DFT results

A neutral Mn vacancy in TiMnFe4 (F-43m) (24-atom cell) was studied in PBEsol (remark: doubtful), where its average displacement of first-nearest-neighbor atoms away from the defect site equals -0.012 Å and its max. displacement of host atoms equals 0.050 Å.

A neutral vacancy on the silver sublattice (site 1 of 3) in BaAg12 (C2/m) (26 atoms per supercell) was studied in r2SCAN, where its average displacement of first-nearest-neighbor atoms away from the defect site equals -0.053 Å and its max. displacement of host atoms equals 0.118 Å.

Within r2SCAN, a neutral carbon-on-sulfur antisite in Sc8C3NS3 (R-3m) (30 atoms per supercell) is found to have an average displacement of first-nearest-neighbor atoms away from the defect site of -0.203 Å and a max. displacement of host atoms of 0.223 Å.

A neutral vacancy on the tungsten sublattice (4-fold site) in AgBiW2O8 (C2/m) (24 atoms per supercell) was studied in PBEsol (remark: doubtful: a label or description may not fit the structure that was computed), where its average displacement of first-nearest-neighbor atoms away from the defect site equals 0.359 Å.

A neutral vacancy on the titanium sublattice (site 1 of 3) in SrTi2O5 (C2) (48 atoms per supercell) was studied in HSE06, where its average displacement of first-nearest-neighbor atoms away from the defect site equals -0.114 Å and its max. displacement of host atoms equals 0.921 Å.

Within r2SCAN, a neutral vacancy on the aluminum sublattice (next to 9 Al and 3 Cu) in CoCu2Al3 (P3m1) (54 atoms per supercell) is found to have an average displacement of first-nearest-neighbor atoms away from the defect site of -0.025 Å and a max. displacement of host atoms of 0.044 Å.

Within r2SCAN, a neutral vacancy on the oxygen sublattice (next to 1 Si and 2 Ti) in HfTi2SiO8 (P2) (24 atoms per supercell) is found to have an average displacement of first-nearest-neighbor atoms away from the defect site of 0.108 Å and a max. displacement of host atoms of 0.225 Å.

A neutral silver-on-tellurium antisite (site 2 of 2) in Ag5BiTe6 (C2/m) (36 atoms per supercell) was studied in r2SCAN, where its average displacement of first-nearest-neighbor atoms away from the defect site equals -0.062 Å and its max. displacement of host atoms equals 0.448 Å.

Within r2SCAN, a neutral vacancy on the silicon sublattice (4-fold site) in Si6C5Ge (C222) (48 atoms per supercell) is found to have an average displacement of first-nearest-neighbor atoms away from the defect site of 0.310 Å and a max. displacement of host atoms of 0.355 Å.

A neutral vacancy on the iridium sublattice in SrHfIr2Al (I-4m2) (25 atoms per supercell) was studied in r2SCAN, where its average displacement of first-nearest-neighbor atoms away from the defect site equals 0.090 Å and its max. displacement of host atoms equals 0.191 Å.

A neutral vacancy on the strontium sublattice (site 2 of 2) in Sr2CaPbSe4 (P2/m) (32 atoms per supercell) was studied in r2SCAN, where its average displacement of first-nearest-neighbor atoms away from the defect site equals 0.114 Å and its max. displacement of host atoms equals 0.126 Å.

A neutral vacancy on the carbon sublattice (site 2 of 2) in Zr8Ge2C3N3 (P-3m1) (48 atoms per supercell) was studied in r2SCAN, where its average displacement of first-nearest-neighbor atoms away from the defect site equals 0.081 Å and its max. displacement of host atoms equals 0.112 Å.

Within r2SCAN, a neutral Cu vacancy in Pt2CuAl (I4/mmm) (32-atom cell) is found to have an average displacement of first-nearest-neighbor atoms away from the defect site of -0.030 Å and a max. displacement of host atoms of 0.033 Å.

A neutral yttrium-on-lanthanum antisite (site 1 of 3) in La5Y3Sb8 (R-3m) (32 atoms per supercell) was studied in r2SCAN, where its average displacement of first-nearest-neighbor atoms away from the defect site equals -0.073 Å and its max. displacement of host atoms equals 0.074 Å.

Within r2SCAN, a neutral vacancy on the strontium sublattice (site 1 of 2) in Sr2NiGe (R3m) (28 atoms per supercell) is found to have an average displacement of first-nearest-neighbor atoms away from the defect site of 0.002 Å and a max. displacement of host atoms of 0.063 Å.

Within r2SCAN, a neutral V-on-Ag antisite in V2PdAgS4 (P-3m1) (32-atom cell) (remark: doubtful) is found to have an average displacement of first-nearest-neighbor atoms away from the defect site of -0.019 Å and a max. displacement of host atoms of 0.019 Å.

A neutral cobalt-on-iron antisite (site 1 of 2) in ZrFeCo2 (C2/m) (36 atoms per supercell) was studied in r2SCAN, where its average displacement of first-nearest-neighbor atoms away from the defect site equals -0.011 Å and its max. displacement of host atoms equals 0.013 Å.

Within r2SCAN, a neutral germanium-on-silicon antisite in Ge4Si (C2/m) (30 atoms per supercell) is found to have an average displacement of first-nearest-neighbor atoms away from the defect site of 0.040 Å and a max. displacement of host atoms of 0.040 Å.

A neutral magnesium-on-indium antisite (6-fold site) in MgCdIn4O8 (R3m) (28 atoms per supercell) was studied in r2SCAN, where its average displacement of first-nearest-neighbor atoms away from the defect site equals -0.041 Å and its max. displacement of host atoms equals 0.088 Å.

Within PBEsol, a neutral vacancy on the gadolinium sublattice (site 1 of 4) in Ba3Gd4O9 (R3) (32 atoms per supercell) is found to have an average displacement of first-nearest-neighbor atoms away from the defect site of 0.318 Å and a max. displacement of host atoms of 0.879 Å.

A neutral vacancy on the gold sublattice (site 2 of 6) in BaAu12 (C2/m) (26 atoms per supercell) was studied in PBEsol, where its average displacement of first-nearest-neighbor atoms away from the defect site equals -0.114 Å and its max. displacement of host atoms equals 0.274 Å.

Within r2SCAN, a neutral vacancy on the nitrogen sublattice in V4CP2N (P-3m1) (32 atoms per supercell) is found to have an average displacement of first-nearest-neighbor atoms away from the defect site of 0.065 Å and a max. displacement of host atoms of 0.067 Å.

Within r2SCAN, a neutral vacancy on the germanium sublattice (next to 2 Ge and 8 Mo) in VMo4Ge3 (C2/c) (32 atoms per supercell) is found to have an average displacement of first-nearest-neighbor atoms away from the defect site of -0.054 Å and a max. displacement of host atoms of 0.250 Å.

Within r2SCAN, a neutral Zn vacancy (site 2 of 3) in La2CuZn4Al3 (P-4m2) (30-atom cell) is found to have an average displacement of first-nearest-neighbor atoms away from the defect site of -0.181 Å and a max. displacement of host atoms of 0.269 Å.

A neutral vacancy on the iron sublattice (13-fold site) in Fe6SiGe2 (P31m) (27 atoms per supercell) was studied in r2SCAN (remark: doubtful: the result may have an error that comes from the set-up or the analysis), where its average displacement of first-nearest-neighbor atoms away from the defect site equals -0.024 Å.

A neutral magnesium-on-rhodium antisite (8-fold site) in Mg5Rh6Bi (C2/m) (36 atoms per supercell) was studied in r2SCAN, where its average displacement of first-nearest-neighbor atoms away from the defect site equals 0.130 Å and its max. displacement of host atoms equals 0.167 Å.

A neutral N vacancy (next to 1 Ta and 5 W) in Ta2W3MoN6 (Cm) (36-atom cell) was studied in r2SCAN, where its average displacement of first-nearest-neighbor atoms away from the defect site equals -0.024 Å and its max. displacement of host atoms equals 0.062 Å.

Within r2SCAN, a neutral O vacancy in SrCoO2Br (Cmcm) (30-atom cell) is found to have an average displacement of first-nearest-neighbor atoms away from the defect site of -0.030 Å and a max. displacement of host atoms of 0.144 Å.

Within r2SCAN, a neutral vacancy on the lithium sublattice in K2LiSb (Cmcm) (32 atoms per supercell) is found to have an average displacement of first-nearest-neighbor atoms away from the defect site of 0.191 Å and a max. displacement of host atoms of 0.196 Å.

A neutral vacancy on the tellurium sublattice (site 5 of 5) in Cd2Zn4SeTe5 (P1) (24 atoms per supercell) was studied in r2SCAN, where its average displacement of first-nearest-neighbor atoms away from the defect site equals -0.086 Å and its max. displacement of host atoms equals 1.041 Å.

Within r2SCAN, a neutral Hf vacancy (next to 6 N) in Hf3Ti2C2N3 (R-3m) (40-atom cell) is found to have an average displacement of first-nearest-neighbor atoms away from the defect site of 0.097 Å and a max. displacement of host atoms of 0.108 Å.

A neutral magnesium-on-arsenic antisite (6-fold site) in MgRu6As4 (P-6m2) (33 atoms per supercell) was studied in r2SCAN, where its average displacement of first-nearest-neighbor atoms away from the defect site equals 0.100 Å and its max. displacement of host atoms equals 0.135 Å.